Computed values

Calculations on orthorhombic Au1 Cu1 Zn5 (Imma) with r2SCAN yield an absorptive part of the interband relative permittivity at 3 eV of 13 and an absorptive part of the interband relative permittivity at 5 eV of 3.8.
Calculations on tetragonal Ca1 Fe1 La1 O4 (I4mm) with r2SCAN+U yield an average Bader volume of Ca of 12.2 Å^3, an average Bader volume of La of 18.0 Å^3, an average Bader volume of Fe of 7.1 Å^3 and an average Bader volume of O of 13.5 Å^3.
With r2SCAN, we obtain for orthorhombic Co5 Hf6 Ru1 (Immm) a number of electrons in occupied 5d states per Hf atom of 3.1, a centroid of the occupied Hf 5d PDOS (EF = 0) of -2.64 eV, a number of electrons in occupied 3d states per Co atom of 7.8, a centroid of the occupied Co 3d PDOS (EF = 0) of -2.45 eV, a number of electrons in occupied 4d states per Ru atom of 7.4 and a centroid of the occupied Ru 4d PDOS (EF = 0) of -2.85 eV.
With r2SCAN shifted to the HSE06 gap, we obtain for rhombohedral Al1 O3 Sc1 (R-3) a refractive index in the long-wavelength limit of 1.88, an electronic contribution to the dielectric constant of 3.55, a RI at 589 nm of 1.91, a Δn (long-wavelength limit) of 0.040, a birefringence Δn at 589 nm of 0.042 and an Abbe number of 51.
With r2SCAN+U, we obtain for monoclinic Bi1 Ce1 Fe2 O6 (Pc) a saturation magnetic polarisation Js of 0.096 T.
With r2SCAN+rVV10, we obtain for monoclinic Cs2 Na2 P2 Se6 (C2/m) an energy above the convex hull of 50 meV/atom, an energy of cohesion of 3.14 eV/atom and a density of 3.57 g/cm³.
Calculations on hexagonal Ge3 Nd1 V1 (P6_3/mmc) with r2SCAN yield a stiffness coefficient c11 of 199 GPa, a stiffness coefficient c12 of 67.9 GPa, a stiffness coefficient c13 of 44.2 GPa, a stiffness coefficient c33 of 150 GPa and a stiffness coefficient c44 of 64.6 GPa.
With r2SCAN, we obtain for tetragonal Pt12 Rh1 Zn3 (P4/mmm) a minimum platinum–zinc bond distance d_min of 2.74 Å, a distance between nearest platinum atoms of 2.75 Å and a minimum rhodium–platinum bond distance d_min of 2.76 Å.
With r2SCAN, we obtain for tetragonal La1 Ni4 Zn8 (I4/mmm) an ε′(633 nm) of -3.0 and an ε″(633 nm) of 19.
With r2SCAN+rVV10 shifted to the HSE06 gap, we obtain for monoclinic C2H10As2N2O4 (C2/c) a refractive index in the long-wavelength limit of 1.71, an electronic contribution to the dielectric constant of 2.92, a RI at 589 nm of 1.74, a Δn (long-wavelength limit) of 0.065, a birefringence Δn at 589 nm of 0.072 and an Abbe number of 36.
Calculations on monoclinic As1 Te4 Ti1 (C2/m) with r2SCAN+rVV10 yield an average Bader volume of Ti of 11.0 Å^3, an average Bader volume of As of 19.7 Å^3 and an average Bader volume of Te of 34.4 Å^3.
Calculations on YBr4 (C2/m) with r2SCAN+rVV10 yield an average volume per atom of 40.0 A^3/atom.